DFT results

compound & space group & method & C$_{44}$ [GPa] & VRH Poisson's ratio & polycrystalline longitudinal elastic wave velocity v$_l$ [km/s] & isotropic aggregate V$_S$ [km/s] & Θ$_D$ (elastic) [K] \\
\hline
LaRuCuB2 & I-4m2 & PET-OMat-S (machine-learned potential) & 65.14 & 0.256 & 5.427 & 3.107 & 420.1 \\